MoSSe, sheet, +3.6% uniaxial strain along a shortest lattice vector by DFT-PBE (remark: doubtful) -> electron affinity 3.94 eV
BaLaNiO4 (space group Cmcm) by DFT-r2SCAN -> net magnetic moment μ 0.14 Bohr magnetons per atom
trigonal Sn3N4 (space group P31c, No. 159) by PET-MAD-S 1.6+D3(BJ) (machine-learned potential) (remark: without LO-TO splitting) -> highest optical phonon frequency at Γ 758 cm-1
tetragonal CrWN2 (space group P4/mmm, No. 123) by DFT-PBEsol -> crystal density 11.70 g cm⁻³, ⟨d_NN⟩ 2.086 Å, unit cell dimension a 2.996 Å, unit-cell parameter c 4.173 Å, mean bond length between the W site and its 6 nearest neighbours 2.108 Å